- Ho4NiGa12 (space group Im-3m): r2SCAN meta-GGA CIELAB lightness L* 85, redness (a*) -1, CIELAB b* 0.00, chroma in the CIE L*a*b* colour space 1
- YRh2Si (yttrium rhodium silicide) (space group P6_3/mmc, No. 194): r2SCAN meta-GGA atomic volume 16.5 A^3/atom
- Cr3RuN (chromium ruthenium nitride) (space group Pm-3m, No. 221): r2SCAN meta-GGA magnitude of C_Q(Ru) 8.70 MHz, highest Ru NQR frequency 2.61 MHz, electric field gradient (EFG) V_zz at nitrogen nuclei -0.21 ×10²¹ V/m², EFG asymmetry parameter η at the N site 0.00, magnitude of C_Q(N) 0.104 MHz, highest N NQR frequency 0.078 MHz
- Zr-Ru compound ZrRu2 (space group Fd-3m, No. 227): r2SCAN meta-GGA Re(ε) at 633 nm -12, Im(ε) at 633 nm 51
- FeAm2SbO7 (space group Imma, No. 74): r2SCAN+U closest Sb–O contact distance 1.98 angstrom, closest Fe–O contact distance 2.03 angstrom, closest Am–O contact distance 2.23 angstrom
- Mn-Co-Ga compound MnCo5Ga2 (space group I4/mmm, No. 139): r2SCAN meta-GGA interband contribution to ε_2 at 0.5 eV 42, interband contribution to ε_2 at 0.75 eV 31, interband contribution to ε_2 at 1 eV 37, interband contribution to ε_2 at 1.25 eV 35, interband contribution to ε_2 at 1.5 eV 29, interband contribution to ε_2 at 2 eV 20
- ameghinite (NaB3O3(OH)4): r2SCAN meta-GGA single-crystal elastic constant C44 10.9 GPa, single-crystal elastic constant C55 9.4 GPa, single-crystal elastic constant C66 19.8 GPa, single-crystal elastic constant C15 -2.2 GPa, single-crystal elastic constant C25 2.6 GPa, single-crystal elastic constant C35 -0.1 GPa
- NaPuCl4 (sodium plutonium chloride) (space group P4/mmm, No. 123): r2SCAN+U abs(m_spin) on Pu (SOC) 4.63 Bohr magnetons, net spin moment with SOC 4.85 μB per formula unit
- La-Y-Mg compound La4Y3Mg (space group P4/mmm, No. 123): r2SCAN meta-GGA R at λ = 450 nm 60 %, R at λ = 550 nm 59 %, R at λ = 633 nm 60 %, R at λ = 650 nm 60 %
- Ca3GaAs3 (calcium gallium arsenide) (space group P6_3/m, No. 176): r2SCAN+rVV10 ΔE_hull 87 meV per atom, crystal binding energy relative to isolated atoms 3.82 eV atom⁻¹, crystallographic density D_x 3.57 g/cm3; vs expt.: Ca3GaAs3 (orthorhombic, Pnma): density 4.02 g/cm³ (calculated from X-ray cell)
- Rb2NbBr5Cl (space group I4mm, No. 107): r2SCAN+rVV10 energy separation to the next valence band of the same spin 1.51 eV
- Cs3HF2 (space group P-3m1, No. 164): HSE06 hybrid DFT calculated energy gap 4.29 eV
- La-Ni-Ga compound La3Ni2Ga3 (space group C2/m, No. 12): r2SCAN meta-GGA 5d-projected local density of states at the Fermi level per eV per lanthanum atom 0.84, 4f-projected local density of states at the Fermi level per eV per lanthanum atom 0.093, 3d-projected local density of states at the Fermi level per eV per nickel atom 0.43, 4s-projected local density of states at the Fermi level per eV per gallium atom 0.041, 4p-projected local density of states at the Fermi level per eV per gallium atom 0.41
- AgTa(AsO4)2 (space group P-3m1, No. 164): r2SCAN meta-GGA 4d-projected electron count per Ag site in the occupied bands 10, DOS-weighted average of E − E_VBM over occupied Ag 4d states -0.73 eV, 5d-projected electron count per Ta site in the occupied bands 2.4, DOS-weighted average of E − E_VBM over occupied Ta 5d states -4.97 eV, 4s-projected electron count per As site in the occupied bands 0.5, DOS-weighted average of E − E_VBM over occupied As 4s states -9.16 eV
- NaNp2Br8 (sodium neptunium bromide) (space group P-1, No. 2): r2SCAN+rVV10 closest Np–Br contact distance 2.74 angstrom, closest Na–Br contact distance 2.78 angstrom
- RhTaO4 (rhodium tantalum oxide) (space group Cmmm, No. 65): r2SCAN meta-GGA single-crystal elastic constant C44 64.8 GPa, single-crystal elastic constant C55 145 GPa, single-crystal elastic constant C66 15.1 GPa
- Tl6Br3ClF2 (space group C2/m, No. 12): r2SCAN+rVV10 splitting of the top two valence bands 0.76 eV
- Sc-Mg-Pd-Ga compound Sc2MgPd4Ga (space group R-3m, No. 166): r2SCAN meta-GGA single-crystal elastic constant C11 185 GPa, single-crystal elastic constant C12 99.8 GPa, single-crystal elastic constant C13 90.0 GPa, single-crystal elastic constant C33 197 GPa, single-crystal elastic constant C44 26.8 GPa, single-crystal elastic constant C14 -13.7 GPa
- Ca-Au-Zn compound Ca3Au9Zn2 (space group Immm, No. 71): r2SCAN meta-GGA 5d-projected electron count per Au site in the occupied bands 9.8, gold 5d band centre (filled states only, Fermi level at zero) -4.58 eV, 3d-projected electron count per Zn site in the occupied bands 10, zinc 3d band centre (filled states only, Fermi level at zero) -7.68 eV
- Ti-Mn-Ru compound Ti6Mn5Ru (space group Immm, No. 71): r2SCAN meta-GGA atomic volume 14.0 A^3/atom
- Ca2Fe(BO3)2 (space group P-1, No. 2): r2SCAN+U electric field gradient (EFG) V_zz at calcium nuclei 1.21 ×10²¹ V/m², EFG asymmetry parameter η at the Ca site 0.18, magnitude of C_Q(Ca) 1.19 MHz, highest Ca NQR frequency 0.255 MHz, electric field gradient (EFG) V_zz at iron nuclei 16.1 ×10²¹ V/m², EFG asymmetry parameter η at the Fe site 0.09
- cubic perovskite BaPaO3: r2SCAN meta-GGA formation energy per atom -3.45 eV atom⁻¹
- BaIr(PO4)2 (space group C2/m): r2SCAN meta-GGA net magnetization 0.00 μB per atom
- monazite-type strontium chromate: r2SCAN meta-GGA B_0 61 GPa
- hexagonal close-packed xenon: r2SCAN+rVV10 cohesive energy with SOC 0.18 eV atom⁻¹; vs expt.: Xe (fcc, Fm-3m): cohesive energy 0.17 eV per atom (extrapolated to 0 K and zero pressure)
- CuSnF6 (copper tin fluoride) (space group P-1, No. 2): r2SCAN meta-GGA max. atomic-sphere spin moment m_s 0.80 Bohr magnetons
- La2CoRhGe4 (lanthanum cobalt rhodium germanide) (space group Amm2, No. 38): r2SCAN meta-GGA single-crystal elastic constant C11 168 GPa, single-crystal elastic constant C12 56.1 GPa, single-crystal elastic constant C13 80.2 GPa, single-crystal elastic constant C22 152 GPa, single-crystal elastic constant C23 61.1 GPa, single-crystal elastic constant C33 153 GPa
- Pd7SbAs2 (space group I4/mmm, No. 139): r2SCAN meta-GGA formation energy per atom -0.38 eV atom⁻¹
- Ca3N4 (calcium nitride) (space group C2/m, No. 12): r2SCAN meta-GGA interband contribution to ε_2 at 3 eV 0.10, interband contribution to ε_2 at 5 eV 2.8
- matlockite-type SrBrF (space group P4/nmm): r2SCAN meta-GGA r2SCAN band gap before spin-orbit correction 5.85 eV
- CrSnO(BO3) (space group Pnma, No. 62): r2SCAN+U Neel temperature 13 K, mean-field critical temperature 29 K, Curie–Weiss temperature -34 K, magnon bandwidth 4.5 meV, maximum magnon velocity v_max 1.9 km s⁻¹, min. magnon speed 1.1 km s⁻¹
- La4Sb2N2Se (space group C2/m): r2SCAN+rVV10 (remark: metallic, and in good metals electrons carry most of the heat) ratio of bulk to shear moduli (K/G) 1.72, compressional wave velocity 3.55 km s⁻¹, transverse elastic wave velocity v_t 2.03 km s⁻¹, average speed of sound 2.26 km s⁻¹, characteristic Debye temperature Θ 219 K, theoretical minimum κ_L 0.45 W/m·K